Formula, Symmetry, Case, Functional, Remark, DOS within ~0.4 eV of EF [states/eV per atom]
GeLiTl, P63mc, -, PW91, -, 0.222
half-Heusler AuPbY, -, "neutral antisite gold on the yttrium sublattice (AuY), 24 atoms/cell", DFT-PBE, -, 0.306
CTi2, Fd-3m, "boron at the carbon position (BC), dopant: B, 25%", DFT-r2SCAN, -, 0.566
Cu4KS3, P4/mmm, -, DFT-PBEsol, -, 0.500
Si3Ti2Zr3, P63/mcm, "neutral interstitial boron atom (B_i), 32 atoms/cell", DFT-PBEsol, -, 0.607
Fe2Si2Y, I4/mmm, -, DFT (LDA), doubtful, 0.833
Sr, Im-3m, -, DFT-PBE, "doubtful: the average over energy may be far from the value at the Fermi level itself, and can even change the other way", 1.368
BaCPd2Te, Pmm2, -, DFT-PBEsol, -, 0.435